[MACE-MPA-0+D3(BJ) (machine-learned potential)] ordered Rb0.5K0.5Br0.5I0.5 (P4/mmm), neutral bromine vacancy, 32-atom supercell, elemental reference states: E_f = 3.6 eV
[DFT-r2SCAN] majindeite (Mg2Mo3O8), manganese on the magnesium site (4-fold site), on 1 of 4 sublattice sites (remark: doubtful: the cells may differ in a second way, such as a distortion that only some of them made, so their differences needn't come from the stated change): theoretical widest gap in the density of states around E_F = 1.013 eV, theoretical ε(lowest unoccupied) − ε(highest occupied) = 1.013 eV
[DFT-r2SCAN] Ni3S2 (R32), (0001) surface, 9.3 Å film: electronic density of states near the Fermi level (within about 0.2 eV) = 0.813 states/eV per atom
[r2SCAN+SOC] ZrRhAl5 (P4/mmm), zinc on the aluminum site (12-fold site), 5% Zn doping: electronic density of states near the Fermi level (within about 0.4 eV) = 0.258 states/eV per atom
[PET-OMat-S (machine-learned potential)] ordered GaSb0.25P0.75 (P6_3mc): mean atomic volume = 23 A^3/atom
[r2SCAN+SOC] LaRuSn3 (I4mm): electronic density of states near the Fermi level (within about 0.2 eV) = 0.407 states/eV per atom
[HSE06+D3] ZrPtSe4 (C2/m): theoretical minimum direct band gap = 1.120 eV
[DFT-HSE06] TlHF2, film with its surfaces parallel to the (100) planes, approximately 9 Å thick, indexed in the ordered unit cell, with Br on the outermost F sites: CBM depth below vacuum = 4.4 eV
[DFT-PBEsol] SrCuBiSe3(010) surface (P2_1/m), 4.1 Å thick film: CBM depth below vacuum = 3.3 eV
[BEEF-vdW] SrPtPoO6 (P312), neutral native polonium interstitial, 27-atom supercell, elemental reference states: E_f = 1.7 eV
[r2SCAN+SOC] HfTa4Nb5(101) surface (P4/mmm), 12.9 Å thick film (remark: doubtful: it includes the strain energy of another functional's geometry): surface formation energy = 2.4 J m-2
[revTPSS] Ag5Pb2O6 (P-31m): electronic density of states near the Fermi level (within about 0.4 eV) = 0.108 states/eV per atom
[SOGGA] V5Pd (C2/m), platinum on the palladium site, on 1 of 4 sublattice sites: electronic density of states near the Fermi level (within about 0.4 eV) = 1.036 states/eV per atom
[vdW-DF3-opt2] KTlCdSnTe4 (I222), (010) surface, 16.8 Å film: CBM depth below vacuum = 4.4 eV
[PET-OMAD-S (machine-learned potential)] NbIr3 (Pm-3m), Sb substituting for Ir, 1 in 24: energy of substitution = 1.7 eV
[GW (G0W0@r2SCAN)] K3ScF6 (C2/m): theoretical E_gap = 10.2 eV
[DFT-r2SCAN] KMgSbBr6 (P312): bulk modulus B_0 = 15 GPa
[DFT-HSE06] ScFeSi(100) surface (I4/mmm), 3.8 Å thick film (remark: doubtful: it includes the strain energy of another functional's geometry): surface formation energy = 1.6 J m-2
[DFT (LDA)] MnFe2Ni3(010) surface (Amm2), 3.4 Å thick film: magnetic moment per atom = 2.0 μ_B/atom
[DFT-r2SCAN] SrZnSi (P6_3/mmc): cell parameter a = 4.271 Å, unit-cell parameter c = 9.052 Å, theoretical density = 4.206 g/cm³, avg. NN distance r_NN = 2.760 Å, shortest nearest-neighbor distance = 2.466 Å; vs lab value: a = 4.3, c = 9.02 Å (Ni2In type, X-ray diffraction), density 4.13 g/cm³ (Ni2In type, direct density measurement)
[rMS-RPBEl] Ir2RhCo4Ni (P4/mmm), neutral iridium vacancy (next to 8 Co and 4 Ni), 32-atom supercell, elemental reference states (remark: doubtful: it includes the strain energy of another functional's geometry): E_f = 1.7 eV
[DFT-r2SCAN] ZrAgPdSn (F-43m): electronic density of states near the Fermi level (within about 0.4 eV) = 0.367 states/eV per atom
[DFT-r2SCAN] KMnO4(001) surface (Pnma), 3.7 Å thick film: theoretical minimum direct band gap = 2.449 eV
[DFT-r2SCAN] Sc2TiRu3Si3(010) surface (Amm2), 17.4 Å thick film: theoretical E_gap = 0.0 eV
[DFT-HSE06] Ca6PdBi2, film with its surfaces parallel to the (10-10) planes, approximately 7 Å thick, indexed in the ordered unit cell, with Sr on the outermost Ca sites: electron work function = 2.7 eV
[vdW-DF2] La3Au8Al3 (P-1), neutral aluminum vacancy (5-fold site), calculated in a cell of 28 atoms: electronic density of states near the Fermi level (within about 0.4 eV) = 0.558 states/eV per atom
[DFT (LDA)] KNa2NiO2 (I4/mmm), neutral sodium vacancy, 30-atom supercell, elemental reference states (remark: doubtful: it includes the strain energy of another functional's geometry): E_f = 1.8 eV
[DFT-PBEsol] Fe5Ir (P4/mmm): magnetic moment per atom = 1.9 μ_B/atom
[r2SCAN+SOC] Ti2Ni-type Hf2Rh, neutral hafnium antisite on the rhodium site, 24-atom supercell, Rh-rich conditions (remark: doubtful: it includes the strain energy of another functional's geometry): E_f = 3.1 eV
[DFT-HSE06] inverse trirutile WV2O6(100) surface, 4.6 Å thick film: largest local magnetic moment (spin contribution) = 1.546 Bohr magnetons
[DFT-PBEsol] Ruddlesden-Popper Ba2SnO4, sodium on the barium site, on 1 of 10 sublattice sites: net magnetic moment of the simulation cell (spin only) = 1 Bohr magnetons, largest local magnetic moment (spin contribution) = 0.105 Bohr magnetons
[PET-MAD-S 1.6 (machine-learned potential)] K2Sc2As2O (I4/mmm), barium on the potassium site, on 1 of 10 sublattice sites: energy of substitution = -1.3 eV